Calculated properties

[a mean-field microkinetic model on rev-vdW-DF2 (worse than guessing on published processes)] thermal ALD of PtSi on Si-terminated PtSi(011) (axes b < a < c) from Pt(CH3)2(cod), then SiH4, doses: 10 Pa for 2 s then 100 Pa for 10 s, with 5 s purges, cod: 1,5-cyclooctadiene (remark: this model missed its lab check; growth from the precursor alone may be false; the model has no sink for the precursor's carbon, so any that stays limits growth; saturation is unsure, as dense layers rebuild the surface; no growth of PtSi; that may be false, as this functional puts deposition too far uphill): net Pt growth per cycle (200 °C) = 0.00 atoms/nm², net Si growth per cycle (200 °C) = 0.00 atoms/nm²
[optB88-vdW on rev-vdW-DF2 geometries] bare Ru(0001) substrate, ordered monolayer of the phosphonic acid C7H9O3P (R-PO(OH)2 → RPO3H* + ½ H2, R = benzyl), Γ = 4.54 molecules nm⁻², 2/cell (remark: not checked against measurements; noisy by about 0.05 eV): work function of the uncoated surface = 5.32 eV
[HSE06 hybrid DFT] C interstitial near the SiO2/4H-SiC(1-100) interface, 1.0 Å past interface 1 into the amorphous SiO2, for q = +2 bound to 1 C + 1 O, for q = -2 bound to 1 O (remark: one site in one model; includes a wider rearrangement of the stack; its rebonding leaves an atom further out short of a bond; this method missed its lab check): effective correlation energy U (charge +1) = 1.69 eV, effective correlation energy U (charge 0) = 1.27 eV, effective correlation energy U (charge -1) = 0.69 eV
[r2SCAN-D4/SMD//B3LYP-D4] Si–H bond cleavage in SiH(SiH3)F-H (Si cluster model) by H2O in aqueous solution, in neat water with 3 additional explicit waters, associative route (remark: this method missed its lab check; the change with temperature is unreliable): log10 of the Eyring rate per bond in s⁻¹ (80 °C, in pure water) = 3.7, log10 of the Eyring rate per bond in s⁻¹ (160 °C, in pure water) = 3.9
[PBE0-D4//rev-vdW-DF2] solid C3H9B3Cl9N3Si3 (SMILES Cl[Si](Cl)(Cl)CB1NB(C[Si](Cl)(Cl)Cl)NB(C[Si](Cl)(Cl)Cl)N1), molecular crystal, space group R3c, 2 formula units per primitive cell (remark: the same calculation in rev-vdW-DF2 missed its lab check on differences between like compounds; melting and decomposition are ignored): log10 of the vapor pressure in Pa (25 °C) = -6.9, log10 of the vapor pressure in Pa (150 °C) = 0.6, log10 of the vapor pressure in Pa (200 °C) = 2.5, log10 of the vapor pressure in Pa (250 °C) = 4.0, sublimation temperature at a vapor pressure of 1 Torr = 463 K
[ωB97X-D3(BJ)] the gas-phase insertion PtCl2(CO)2 + SiHCl → Pt(SiHCl2)Cl(CO)2: Hirshfeld charge on the Pt in the product = 0.20 e, Hirshfeld charge on the Si in the product = 0.20 e
[GGA-PBEsol] otherwise H-passivated (111) surface of Si, band of the Si-Cl stretch of Cl bonded to Si (2 modes per cell) at the reacting site after the step SiH2Cl2(g) → SiH2Cl* + Cl* (at two neighbouring top atoms (bare Si and bare Si)), cell area 1.2 nm² (remark: the product may have lower forms): harmonic wavenumber (intensity-weighted mean) = 529 cm-1
[r2SCAN+rVV10] Mg-substituted polar orthorhombic Hf0.5Zr0.5O2 with Mg on 6.25% of cation sites and 3.12% of the O sites vacant to compensate it, (001) film, in-plane biaxial strain +2%, a single quasi-random Hf15Zr15Mg2O62 configuration: mean bond length of Mg = 2.084 Å
[r2SCAN meta-GGA] Pd2Si (palladium silicide) in P-62m, iron diffusion by exchange with a vacancy, substituting for Pd, as a complex with a vacant Pd site (remark: not checked against measurements; a lower path may be missing; activation energies built on it missed their lab check): migration barrier (within the (001) plane) = 0.93 eV, upper bound on the migration barrier (in all three dimensions) = 1.05 eV, top of the highest hop in which the guest moves (above the lowest guest-vacancy pair) = 0.91 eV
[r2SCAN on r2SCAN+rVV10 geometries] bare Ta(110), adsorbed product of the step AlCl3 → AlCl2* + Cl*, coverage 0.81 per nm² (remark: the product may have lower forms): work function with the adsorbate = 5.04 eV
[HSE06 hybrid DFT] wurtzite gallium(III) nitride, (In(Ga) + v(Ga)) complex, total magnetization (μB): 3 for q = 0, 2 for q = -1 (remark: the spin is unsure): transition level above valence band (0/-1) = 1.36 eV, transition level below conduction band (0/-1) = 1.85 eV
[rev-vdW-DF2] a 2-atom Sb cluster on 4H-SiC(0001), with one H on each top Si atom, lowest form found, unreacted with the surface (remark: the same calculation in r2SCAN+rVV10 missed its lab check; rests on an intact structure that is metastable against reacting with the surface): binding energy per atom against isolated adatoms (positive if bound) = 1.62 eV, energy to detach one atom as an isolated adatom = 3.23 eV